crystal	symmetry	case	theory	remark	result
alpha-quartz SiO2	P3221	vacancy of O next to a vacancy of O, charge -1, spin 1/2, about C2 symmetry, nucleus: O with 2 Si at 1.61 Å, 3.67 Å from the atom with the most spin, mean of 2 alike	DD-PBE0 on HSE06 geometries	-	isotropic hyperfine interaction with the oxygen-17 nucleus -6.31 MHz; ¹⁷O anisotropic hfi parameter (A∥ − a)/2 -0.69 MHz; nuclear quadrupole coupling constant of ¹⁷O -5.67 MHz; ∫(ρ↑ − ρ↓) dV over the atom's Voronoi cell 0.017 electrons
ferroelectric orthorhombic hafnium dioxide	-	F replacing O, charge 0, spin 1/2, on the O site with 3 Hf at a mean 2.10 Å, about C1 symmetry, nucleus: O with 3 Hf at 2.03 to 2.17 Å, 2.17 Å from the atom with the most spin	HSE06	this charge is never the stable one; the electron may be partly the host's own	isotropic hyperfine interaction with the oxygen-17 nucleus -13.7 MHz; ¹⁷O anisotropic hfi parameter (A∥ − a)/2 -5.43 MHz; nuclear quadrupole coupling constant of ¹⁷O 2.00 MHz; quadrupolar asymmetry parameter η_Q 0.39; ∫(ρ↑ − ρ↓) dV over the atom's Voronoi cell 0.071 electrons; s-projected spin magnetization within the atom's PAW sphere 0.002 electrons
alpha-aluminium oxide	R-3c, no. 167	P replacing Al, charge -3, spin 1/2, about C1 symmetry, nucleus: O with 3 Al at 1.78 to 1.92 Å and 1 P at 1.94 Å, 1.94 Å from the atom with the most spin	PBEsol on HSE06 geometries	this charge is never the stable one	isotropic hyperfine interaction with the oxygen-17 nucleus -25.1 MHz; ¹⁷O anisotropic hfi parameter (A∥ − a)/2 -8.04 MHz; nuclear quadrupole coupling constant of ¹⁷O -1.49 MHz; ∫(ρ↑ − ρ↓) dV over the atom's Voronoi cell 0.056 electrons